First-principles data

At the PBEsol level, Ni3Pt5GeSi7 (Pm, no. 6) (remark: doubtful: it includes the strain energy of another functional's geometry) shows an energy of mixing from Ni8GeSi7 and Pt8GeSi7 in the Pm structure of 1.411 meV/atom.